{"compound": "Ta3GaC", "space_group": "Cmcm", "method": "DFT-HSE06", "electronic density of states near the Fermi level (within about 0.2 eV) [states/eV per atom]": 0.270}
{"compound": "L12 Ni3Ge", "space_group": "Pm-3m", "method": "DFT (LDA)", "electronic density of states near the Fermi level (within about 0.2 eV) [states/eV per atom]": 0.559, "average electron speed at the Fermi level [10⁵ m/s]": 1.475}
{"compound": "Ta2VN3", "space_group": "Amm2, #38", "method": "DFT-HSE06", "electronic density of states near the Fermi level (within about 0.2 eV) [states/eV per atom]": 0.043}
{"compound": "NbTa", "space_group": "Cmmm", "system": "on the lattice of NbMo", "method": "WC", "electronic density of states near the Fermi level (within about 0.2 eV) [states/eV per atom]": 1.330, "average electron speed at the Fermi level [10⁵ m/s]": 5.635}
{"compound": "YRhIn2", "space_group": "Cmcm, #63", "system": "biaxially strained by -0.8% in the (100) plane", "method": "DFT-HSE06", "electronic density of states near the Fermi level (within about 0.2 eV) [states/eV per atom]": 0.442, "elastic strain energy [meV atom⁻¹]": 0.736, "average in-plane stress (tensile positive) [GPa]": -0.554}
{"compound": "Zr2Mo3Ir", "space_group": "R-3m, #166", "system": "under +1.5% shear between [11-20] and [1-100]", "method": "r²SCAN-L", "electronic density of states near the Fermi level (within about 0.2 eV) [states/eV per atom]": 0.773}
{"compound": "Ti2CoAl3", "space_group": "R-3m", "system": "at 8 GPa", "method": "MS-PBEl", "electronic density of states near the Fermi level (within about 0.2 eV) [states/eV per atom]": 0.829}
{"compound": "Pt2CuAl2", "space_group": "P3m1, #156", "method": "MS-PBEl", "electronic density of states near the Fermi level (within about 0.2 eV) [states/eV per atom]": 0.453}
{"compound": "TiNb2CN2", "space_group": "Amm2", "method": "optB88-vdW", "electronic density of states near the Fermi level (within about 0.2 eV) [states/eV per atom]": 0.694}
{"compound": "C49 TiSi2", "space_group": "Cmcm", "method": "DFT-r2SCAN", "electronic density of states near the Fermi level (within about 0.2 eV) [states/eV per atom]": 0.248}
{"compound": "TaRuAl", "space_group": "P-62m, #189", "method": "WC", "electronic density of states near the Fermi level (within about 0.2 eV) [states/eV per atom]": 0.514}
{"compound": "NbNi2", "space_group": "Immm, #71", "method": "DFT-r2SCAN", "electronic density of states near the Fermi level (within about 0.2 eV) [states/eV per atom]": 0.694, "average electron speed at the Fermi level [10⁵ m/s]": 3.796, "modulus of rigidity (Hill average) [GPa]": 39.54, "polycrystalline Young's modulus (Hill) [GPa]": 108.6, "ν_VRH": 0.374, "aggregate compressional wave velocity VP [km/s]": 4.649}